| Compound | System | Method | Remark | Favored charge state with the Fermi energy at the 4H-SiC VBM [e] | Equilibrium defect charge with EF aligned to the bottom of the conduction band of 4H-SiC [e] |
|---|---|---|---|---|---|
| SiO2/4H-SiC(1-100) interface with one nearby Si atom replaced by C | 5.8 Å from interface 1 in a-SiO2, coordinated by 4 O | HSE06 | one site in one model; shallow levels aren't counted; includes a wider rearrangement of the stack; its depth differs with its charge | 1 | 0.00 |